Q: What does r2SCAN+rVV10 give for a surface W atom (bonded to 10 W, and to 2 C of the adsorbate; level with the adsorbate-free surface's top heavy atom) beside the adsorbed product of the step W(CO)6 → W(CO)5* + CO* on bare W(110) (coverage 0.88 per nm²) (remark: the product may have lower forms)?
A: The lower end of the W–W bond-length range is 2.67 Å, the largest bond length d(W–W) is 3.32 Å, the smallest r(W–C) to the adsorbed species is 2.10 Å and the length of the longest tungsten–carbon bond to the adsorbed species is 2.38 Å.